DFT results

1. Mg-Zr co-doped wurtzite AlN with 16.7% Mg and 16.7% Zr on the cation sites, fully relaxed Al32Mg8Zr8N48 supercell, one special quasi-random structure: LDA (remark: the same calculation in r2SCAN+rVV10 missed its lab check) ε∞ (E ⊥ c) 5.33, electronic dielectric constant along [0001] 5.59
2. amorphous SiO2 terminated with free OH groups at 1.4 per nm², etch step (*O)3Si(OH) + HF(g) → (*O)3SiF + H2O(g) (HF replacing OH), initial d(Si-O) = 1.62, 1.63, 1.65, 1.66 Å at the reacting Si, 1.62 Å bond broken, cell area 1.45 nm²: RPBE//r²SCAN+rVV10 (remark: r2SCAN+rVV10 missed its lab check on barriers; one patch of a glass that a learned potential made; one site of one small amorphous model; the surface is metastable, as it has a lower form) ΔE‡ relative to the adsorbed reactants 1.04 eV, ΔE‡ measured from the separated reactants 0.87 eV, activation energy of the reverse reaction starting from the adsorbed products 0.68 eV
3. wurtzite GaN with In on 25% of the cation sites, stress-free, one quasi-random Ga36In12N48 cell: PBEsol (remark: not checked against measurements) unit-cell parameter a 3.270 Å, c-axis lattice constant 5.313 Å
4. aqueous reaction between HF and SiCl(OH)2-Cl that breaks the Si–Cl bond, extra explicit waters: 3, etchant: 1 M, mechanism: direct (no adduct), path: alternative to the lowest found: PBE0-D3(BJ)/SMD//B3LYP-D4 (remark: this method missed its lab check) overall free-energy barrier ΔG‡ (25 °C, largest climb from the reactants or any earlier minimum) 54.5 kJ/mol